At the r²SCAN level, GaAlB₂P₄ [Amm2] (lattice fixed to that of GaAlB₂As₄) shows a lowest ω_opt(Γ) (< 0 if imaginary) of 119.3 cm^-1.
According to PBEsol+D3(BJ), Rb₂AgF₅ [P4/mmm] (remark: doubtful: it includes the strain energy of another functional's geometry) has a ΔEf of -1.96 eV per atom.
At the PBEsol level, Ti₃ZrC₂As₂ [P3m1] shows a volume per atom of 13.7 Å³ per atom.
According to r2SCAN+D3(BJ)-ATM, Ca₂ThS₄ [Cmmm] has a ΔEf of -2.39 eV per atom.
According to PBEsol, TaSb₄ [C2/c] (lattice fixed to that of VSb₄) has a lowest ω_opt(Γ) (< 0 if imaginary) of 45.69 cm^-1.
At the HSE06 level, Fr2Mn2Br5Cl [Amm2] (remark: not the ground state) shows a mean Br–neighbor distance (2 nearest neighbors) of 2.707 Å.
At the HSE06 level, Sr₂ScBiO₆ [R-3] (lattice fixed to that of Ba₂ScBiO₆) shows a calculated direct band gap of 3.521 eV.
At the HSE06 level, bunsenite (NiO) (remark: not the ground state) shows a max. atomic spin moment ms of 1.742 μB. In the lab, it shows an ordered moment of 2 μB (rock salt, for Ni).
According to r²SCAN, InZrF₅ [Imm2] has a lowest ω_opt(Γ) (< 0 if imaginary) of 12.14 cm^-1, a relative permittivity εr (electronic contribution, averaged over directions) of 2.445 and a zero-frequency electronic refractive index (directional average) of 1.563.
At the PBEsol level, CaMgTl2BrCl5 [P1] (at 3 GPa) shows a cell length a of 6.830 Å, a b-axis length of 6.830 Å, a c-axis length of 7.156 Å, a volumetric mass density of 4.922 g cm⁻³, an average nearest-neighbour interatomic distance of 2.608 Å and a shortest bond length from Ca to its first coordination sphere of 2.609 Å.
At the PBEsol level, Rb2AgIrCl6 [P-3m1] shows an elastic stiffness constant C13 of 4.35 GPa, an elastic stiffness constant C33 of 26.89 GPa, an elastic stiffness constant C44 of 1.70 GPa, a Poisson's ratio νH in the Hill approximation of 0.328, a longitudinal wave speed cL in a polycrystal of 2.163 km s⁻¹ and an isotropic aggregate VS of 1.095 km s⁻¹.
At the r²SCAN level, Mg₂Hg₃Zn₃Se₈ [P3m1] shows an electron effective mass of 0.07 m_0.
According to MN15-L, ZrSn2S4Se2 [Cm] has an electron effective mass of 0.69 m_0.
At the N12 level, MgTiZn [P4/nmm] shows an elastic stiffness constant C33 of 111.4 GPa, an elastic stiffness constant C44 of 73.34 GPa, a Poisson's ratio νH in the Hill approximation of 0.232, a longitudinal wave speed cL in a polycrystal of 5.541 km s⁻¹, an isotropic aggregate VS of 3.272 km s⁻¹ and a Debye temperature from elastic constants of 418.1 K.
At the evGW0@r2SCAN level, Zn₂GeSiN₄ [I-42m] (-3% [001] uniaxial strain) shows a calculated direct band gap of 3.620 eV.
At the LDA level, TaSe2 [P-6m2] (-3% biaxial strain in the (0001) plane, other dimensions held) shows an electronic density of states near the Fermi level (within about 0.4 eV) of 0.665 states/eV per atom.
At the HSE06 level, MgCd₃Hg₂S₆ [P3m1] (-0.8% [11-20] uniaxial strain) shows a volume per atom of 25.1 Å³ per atom.
At the r2SCAN-L level, YPd₃Ga₄ [P4/mmm] shows an electronic density of states near the Fermi level (within about 0.2 eV) of 0.479 states/eV per atom.
At the PET-MAD-S 1.6 (machine-learned potential) level, AlTlP₂ [I-42d] shows a ΔEf of -0.29 eV per atom.
According to BEEF-vdW, AgCuTlInSe₄ [I-4] (remark: without LO-TO splitting) has a highest Γ-point phonon frequency of 191 cm^-1.
According to PBEsol+SOC, Si₂Te₃ [R-3m] has an electronic density of states near the Fermi level (within about 0.2 eV) of 0.468 states/eV per atom.
According to RPA@PBEsol, Ti₂NiH₂ [I4/mmm] (remark: doubtful: it includes the strain energy of another functional's geometry) has a ΔEf of -0.38 eV per atom.
According to optB88-vdW, Co₃Si [Fm-3m] has a lowest ω_opt(Γ) (< 0 if imaginary) of 238.9 cm^-1.
At the optPBE-vdW level, ZrTi [P-3m1] (2/2 SL) shows a volume per atom of 20.4 Å³ per atom.